HSE06+SOC gives the InP<sub>0.5625</sub>Sb<sub>0.4375</sub>–In<sub>0.5</sub>Al<sub>0.5</sub>Sb heterointerface grown on In<sub>0.125</sub>Al<sub>0.875</sub>Sb(001) a CBO (In<sub>0.5</sub>Al<sub>0.5</sub>Sb − InP<sub>0.5625</sub>Sb<sub>0.4375</sub>) of 0.858 eV, a VBO (InP<sub>0.5625</sub>Sb<sub>0.4375</sub> − In<sub>0.5</sub>Al<sub>0.5</sub>Sb) of -0.246 eV, a calculated band gap of InP<sub>0.5625</sub>Sb<sub>0.4375</sub> of 0.455 eV and a calculated band gap of In<sub>0.5</sub>Al<sub>0.5</sub>Sb of 1.07 eV.
r2SCAN+rVV10 with HSE06 band edges predicts that the interface between Rh(111) and Hf-ended SrHfO<sub>3</sub>(101) has an n-type Schottky barrier of 3.03 eV.
r2SCAN+rVV10 with HSE06 band edges gives the interface between Cu(111) and quartz-structured SiO<sub>2</sub>(0001) an n-type Schottky barrier of 2.49 eV. When Cu on SiO2 (amorphous) is measured, the Schottky barrier for electrons is 3.8 eV (film, zero oxide field, internal photoemission).
r2SCAN+rVV10 with HSE06 band edges gives YNiSb(110) contacted by CoSn(0001) (remark: this method failed a lab check: a barrier's change between two metals on one substrate) an n-type Schottky barrier of 0.138 eV and a p-type Schottky barrier of 0.263 eV.
r2SCAN+rVV10 gives Mg(0001)/cubic CdS(111)A a shortest distance across the interface of 2.37 Å and an interface dipole of -0.890 eV.
r2SCAN+rVV10 gives NdOCl(001)/Ta<sub>3</sub>N<sub>5</sub>(001) a W<sub>sep</sub> of 0.399 J m-2, a shortest distance across the interface of 2.74 Å and an interface dipole of -0.612 eV.
r2SCAN+rVV10 predicts that the interface between Ir(001) and CaZrO<sub>3</sub>(001) (remark: this method failed a lab check: a work of adhesion's change between two substrates) has a W<sub>sep</sub> of 2.10 J m-2, a work of adhesion (capped at twice the metal surface energy) of 2.10 J m-2 and a wetting angle θ of 114 degrees.
r2SCAN+rVV10 with HSE06 band edges gives TbPO<sub>4</sub>(110) contacted by TiAlN<sub>2</sub>(001) [rock salt (100)] (remark: this method failed a lab check: a barrier's change between two metals on one substrate; 4f levels left out) an n-type Schottky barrier of 1.52 eV and a p-type Schottky barrier of 6.39 eV.
r2SCAN+rVV10 with HSE06 band edges predicts that a cubic GaN(100)/ScAlN<sub>2</sub>(010) [wurtzite (10-10)] stack has a VBO (GaN − ScAlN<sub>2</sub>) of 0.751 eV and a CBO (GaN − ScAlN<sub>2</sub>) of -0.455 eV.
r2SCAN+rVV10 predicts that P-43n Ag3PO4(110) on Fm-3m PbSe(110) has a W<sub>sep</sub> of 1.02 J m-2, a shortest distance across the interface of 2.45 Å and an interface dipole of 0.181 eV.
r2SCAN+rVV10 gives MgGeP<sub>2</sub>(001)/GaAs(110), lattice match 2 a W<sub>sep</sub> of 1.24 J m-2, a shortest distance across the interface of 2.36 Å and an interface dipole of -0.0268 eV.
r2SCAN+rVV10 with HSE06 band edges predicts that a BaCeO<sub>3</sub>(010)/SnTe(100) stack has a VBO (BaCeO<sub>3</sub> − SnTe) of -2.86 eV and a CBO (BaCeO<sub>3</sub> − SnTe) of 0.779 eV.
r2SCAN+rVV10 gives Ca<sub>2</sub>Ta<sub>2</sub>O<sub>7</sub>(100)/t-ZrO<sub>2</sub>(001) a W<sub>sep</sub> of 1.49 J m-2, a shortest distance across the interface of 2.09 Å and an interface dipole of 0.653 eV.
r2SCAN+rVV10 with HSE06 band edges predicts that ScAl<sub>3</sub>N<sub>4</sub>(010) [wurtzite (11-20)] contacted by RhTe(10-10) (remark: this method failed a lab check: a barrier's change between two metals on one substrate) has an n-type Schottky barrier of 2.66 eV and a p-type Schottky barrier of 2.38 eV.
r2SCAN+rVV10 gives Pnma TiSi(001) on R-3m Bi2Te2Se(0001) a shortest distance across the interface of 2.75 Å and an interface dipole of -0.240 eV.
r2SCAN+rVV10 gives Pt(110)/RhTe(10-10) a W<sub>sep</sub> of 2.47 J m-2, a shortest distance across the interface of 2.68 Å and a work function of Pt minus that of RhTe of 0.613 eV.